Compound, Symmetry, Method, Volume [Å³/atom]
In2SiF6, Fm-3m, r2SCAN meta-GGA, 16.7